Computed values

Crystal	Symmetry	Functional	Reflectance (450 nm) [%]	Reflectance (550 nm) [%]	Reflectance (633 nm) [%]	Reflectance (650 nm) [%]
Sc4SbTeSe2	P2/m	r2SCAN meta-GGA	31	29	33	34
La5GeS4	I4/m	r2SCAN+rVV10	25	24	29	30
BaCu2Ga	Pmmn	r2SCAN meta-GGA	44	61	62	62
Cu2Au6Ge	C2/m	r2SCAN meta-GGA	57	63	72	74